α-Ga2O3 [R-3c], Zn on Ga's site, charge +1, 2 unpaired electrons by GGA-PBEsol => radial distance R of the 3 nearest O atoms from Zn 1.98 Å, Zn–O distance (4th to 6th nearest O atoms) 2.10 Å